First-principles data

| Formula | Space group | Case | Functional | Result |
|---|---|---|---|---|
| TaCoGe | No. 186 | - | HSE06 | lowest optical phonon at the zone centre (negative if imaginary) 115.8 cm⁻¹ |
| Ta2Tl | No. 139 | - | r2SCAN | lowest optical phonon at the zone centre (negative if imaginary) 110.6 cm⁻¹ |
| blue gold (AuIn2) | - | under biaxial strain of +1% in the (110) plane, other dimensions fixed | MACE-MPA-0 (machine-learned potential) | lowest optical phonon at the zone centre (negative if imaginary) 100.5 cm⁻¹ |
| CdSn3S4 | No. 123 | using the CdSn3Se4 cell parameters | PET-OMat-S (machine-learned potential) | lowest optical phonon at the zone centre (negative if imaginary) -128.7 cm⁻¹ |
| Se4O9 | No. 148 | biaxial ε∥ = -1%, (0001) plane | r2SCAN+D3(BJ) | lowest optical phonon at the zone centre (negative if imaginary) 67.89 cm⁻¹ |
| Cr3Si-type Mo3Sn | - | biaxial ε∥ = +1.6%, (110) plane | PBEsol | lowest optical phonon at the zone centre (negative if imaginary) 97.18 cm⁻¹ |
| Na3Sr3AsSb2 | No. 189 | at a pressure of 6 GPa | LDA | lowest optical phonon at the zone centre (negative if imaginary) 100.4 cm⁻¹ |
| LaFBr2 | No. 194 | uniaxial strain ε = +0.75% along [11-20] | HSE06+D3 | lowest optical phonon at the zone centre (negative if imaginary) 11.55 cm⁻¹ |
| HfTi3P4 | No. 221 | - | PBEsol | lowest optical phonon at the zone centre (negative if imaginary) 96.99 cm⁻¹ |
| MoNi5 | Cmmm | at 4 GPa | PET-OMAD-S (machine-learned potential) | lowest optical phonon at the zone centre (negative if imaginary) 176.9 cm⁻¹ |
| HgSnCl6 | No. 148 | - | PBEsol | lowest optical phonon at the zone centre (negative if imaginary) 42.17 cm⁻¹; mean electronic relative permittivity 4.766; long-wavelength refractive index (mean over directions) 2.183 |
| Na2BaSiSe4 | No. 121 | - | PBEsol | lowest optical phonon at the zone centre (negative if imaginary) 56.33 cm⁻¹; mean electronic relative permittivity 5.117; long-wavelength refractive index (mean over directions) 2.262; birefringence (extraordinary less ordinary index) 0.064 |
| strontium hexafluoroplumbate (SrPbF6) | No. 148 | - | PBEsol | lowest optical phonon at the zone centre (negative if imaginary) 79.40 cm⁻¹; mean electronic relative permittivity 2.845; long-wavelength refractive index (mean over directions) 1.687; birefringence (extraordinary less ordinary index) 0.093 |
| CdPb5S2Se4 | P1 | on the lattice of CdHg5S2Se4 | PBEsol | lowest optical phonon at the zone centre (negative if imaginary) 20.82 cm⁻¹ |
| VNi5 | No. 12 | uniaxial strain ε = +1.5% along [001] | PET-OMat-S (machine-learned potential) | lowest optical phonon at the zone centre (negative if imaginary) 172.4 cm⁻¹ |
| Ti3AgGa2 | No. 123 | - | r2SCAN | lowest optical phonon at the zone centre (negative if imaginary) 88.60 cm⁻¹ |
| MgLuYAl | F-43m | - | LDA | lowest optical phonon at the zone centre (negative if imaginary) 134.2 cm⁻¹ |
| chalcopyrite-type zinc tin antimonide | - | biaxial ε∥ = +1.2%, (001) plane | PET-OMAD-S (machine-learned potential) | lowest optical phonon at the zone centre (negative if imaginary) 41.71 cm⁻¹ |
| Cd2ZnSe3 | No. 9 | - | r2SCAN | lowest optical phonon at the zone centre (negative if imaginary) 38.10 cm⁻¹ |
| Ca2InNi2 | No. 71 | - | LDA | lowest optical phonon at the zone centre (negative if imaginary) 102.7 cm⁻¹ |
| In3GaAs3Sb | Pmm2 | on the lattice of In3GaP3Sb | MACE-MPA-0 (machine-learned potential) | lowest optical phonon at the zone centre (negative if imaginary) 30.72 cm⁻¹ |
| Ge4SSeTe2 | No. 160 | at a pressure of 4.5 GPa | PET-MAD-S 1.6 (machine-learned potential) | lowest optical phonon at the zone centre (negative if imaginary) 59.28 cm⁻¹ |
| SnGe3Si8 | No. 156 | - | PET-MAD-S 1.6 (machine-learned potential) | lowest optical phonon at the zone centre (negative if imaginary) 46.47 cm⁻¹ |
| Mo3W | No. 225 | - | LDA | lowest optical phonon at the zone centre (negative if imaginary) 175.3 cm⁻¹ |
| 2H-elemental silver | - | biaxial ε∥ = +1%, (11-20) plane | LDA | lowest optical phonon at the zone centre (negative if imaginary) 69.39 cm⁻¹ |
| Y2ScAg3O6 | No. 12 | - | PBEsol | lowest optical phonon at the zone centre (negative if imaginary) 32.70 cm⁻¹; mean electronic relative permittivity 5.465; long-wavelength refractive index (mean over directions) 2.338 |
| MnFeAl2 | No. 123 | biaxial ε∥ = +1%, (100) plane | HSE06 | lowest optical phonon at the zone centre (negative if imaginary) 151.5 cm⁻¹ |
| BeHg2Cd2S5 | No. 44 | - | HSE06 | lowest optical phonon at the zone centre (negative if imaginary) 21.82 cm⁻¹ |
| Ru2MnGa | No. 225 | using the Co2MnGa cell parameters | PBEsol | lowest optical phonon at the zone centre (negative if imaginary) 294.4 cm⁻¹ |
| A15 V3Ir | - | - | r2SCAN | lowest optical phonon at the zone centre (negative if imaginary) 139.0 cm⁻¹ |
| ZnSn2 | No. 225 | - | HSE06 | lowest optical phonon at the zone centre (negative if imaginary) 55.19 cm⁻¹ |
| CoInSi | No. 11 | biaxial ε∥ = +2%, (010) plane | HSE06 | lowest optical phonon at the zone centre (negative if imaginary) 105.7 cm⁻¹ |